DFT results

| Compound | Symmetry | System | Functional | Result |
|---|---|---|---|---|
| ZrW2MoSe3S5 | Pm | -0.5% [100] uniaxial strain | r2SCAN+D3(BJ) | electronic density of states near the Fermi level (within about 0.4 eV) 0.252 states/eV per atom; total energy per atom referenced to zero strain 0.313 meV/atom; stress along the uniaxial loading direction (positive for tension) -0.900 GPa |
| Li5Ir6Al | Immm | same cell size and shape as Mg5Ir6Al | vdW-DF-cx | electronic density of states near the Fermi level (within about 0.4 eV) 1.025 states/eV per atom |
| SrCaIr2In8 | Pmm2 | - | mTASK | electronic density of states near the Fermi level (within about 0.4 eV) 0.230 states/eV per atom |
| Ag3AsO4 | P-43n | - | SG4 | electronic density of states near the Fermi level (within about 0.4 eV) 0.319 states/eV per atom |
| Hf8NiGe3 | P422 | applied [100]–[001] shear of +1.5% | PBEsol | electronic density of states near the Fermi level (within about 0.4 eV) 0.802 states/eV per atom; total energy per atom referenced to zero strain 1.005 meV/atom; τ_shear 1.194 GPa |
| NbSn3S2Se6 | P2/m | -1.5% [001] uniaxial strain | rev-vdW-DF2 | electronic density of states near the Fermi level (within about 0.4 eV) 0.294 states/eV per atom; total energy per atom referenced to zero strain 1.682 meV/atom; stress along the uniaxial loading direction (positive for tension) -1.381 GPa |
| SnZr3Se6Te2 | P3m1 | 4.5 GPa | HSE06 | electronic density of states near the Fermi level (within about 0.4 eV) 0.146 states/eV per atom |
| GdMoO4 | I41/amd | - | PBEsol | electronic density of states near the Fermi level (within about 0.4 eV) 0.584 states/eV per atom; spin polarization near EF -67.28 %; largest atomic spin magnetic moment 6.695 μB |